First-principles data

Calculations on the (11-20) surface of TaNbCN (space group R-3m, #166) (film 6.3 angstroms in thickness) with DFT (PBEsol) yield a surface energy σ of 3.01 J/m^2. Calculations on the (100) surface of SnSb (space group P4/mmm) (9.3 Å film) with PET-OMat-S (machine-learned potential) yield a surface energy σ of 0.26 J/m^2. With DFT (PBEsol), we obtain for the (001) surface of rock-salt rubidium chloride (space group Fm-3m, #225) (film 6.5 angstroms in thickness) a surface energy σ of 0.11 J/m^2. With DFT (PBE), we obtain for the (111) surface of fluorite-type CoSi2 (space group Fm-3m) (9.2 Å film) a density of states N(E) averaged over approximately EF ± 0.2 eV of 0.660 states/eV per atom. With PBE+D3, we obtain for a (100) thin film of tin dioxide (thickness ≈ 11 Å, Se substituted for the outermost O) (remark: doubtful) a work function Φ of 5.35 eV. With DFT (PBEsol), we obtain for the Vac(W)[0] defect in ordered W0.5Mo0.5C (space group Pmm2, #25) (32 atoms per supercell) an average outward displacement of the defect's nearest neighbors of 0.102 Å and a maximum host-atom displacement of 0.107 Å. With DFT-LDA, we obtain for the As(Si) defect (site 3 of 11) in GeSi11 (space group P3m1, #156) (1/33 substitution) a cell parameter a of 3.826 Å, a c-axis length of 18.91 Å, an average nearest-neighbor distance at the 4-coordinate dopant site of 2.418 Å and a per-atom volume change ΔV/V0 of 0.277 %. Calculations on the (110) surface of rock-salt lead(II) sulfide (film 8.3 angstroms in thickness) with DFT (PBEsol) yield an ionization energy of 4.61 eV. Experiment gives PbS (Fm-3m) an ionisation energy of 5 eV (photoemission threshold). Calculations on Cd substituting for Sb (site 1 of 2) in a sheet of GeSb2Te4 (1 in 8) with DFT (PBEsol) (remark: doubtful) yield a M_tot per cell of 0.969 Bohr magnetons. With PET-OMAD-S (machine-learned potential), we obtain for a sheet of MoW2S3Te3 (remark: doubtful: the cell and its end members may not have kept one structure) an alloy formation energy referenced to the corresponding WSTe and MoSTe sheets of -2.150 meV per atom. Calculations on the (100) surface of Ge6Si (space group C2/m, #12) (16.3 Å slab, dangling bonds saturated with H) with PBE0@PBE yield a calculated band-gap energy of 1.85 eV. With DFT (PBE), we obtain for the (11-20) surface of AlB2P2Sb (space group P3m1, #156) (film 3.6 angstroms in thickness) a mean NN distance of 1.999 Å, a distance between the top and bottom atomic planes of the slab of 2.571 Å and a minimum distance between any two atoms of 1.840 Å.